DFT results

Within r2SCAN, Ho₂Fe₆BC₃ (P6̄m2, #187) (remark: doubtful: it relaxed to a cell whose proportions differ from the given one's by over 8%) is found to have a volume per atom of 10.5 Å³/atom. Within PET-MAD-S 1.6 (machine-learned potential), La₅Ag₄Cu (P4/mmm, #123) is found to have a volume per atom of 26.5 Å³/atom. Within PET-OMat-S (machine-learned potential), La₃Ni₄In₂ (C2/m, #12) is found to have a volume per atom of 21.6 Å³/atom. Sc4RhAg3 (P4/mmm) was studied in LDA, where its volume per atom equals 17.8 Å³/atom. Within r2SCAN, Zr₂Ti₂C₃ (C2/m, #12) is found to have a volume per atom of 13.4 Å³/atom. GaAlNAs (Pmn21) was studied in PET-MAD-S 1.6 (machine-learned potential), where its volume per atom equals 15.5 Å³/atom. TaTi₃Mo₂ (P4/mmm, #123) was studied in r2SCAN+SOC, where its volume per atom equals 16.6 Å³/atom. Within PET-OMAD-S (machine-learned potential), ScRhSi₃ (Cmmm, #65) is found to have a volume per atom of 16.2 Å³/atom.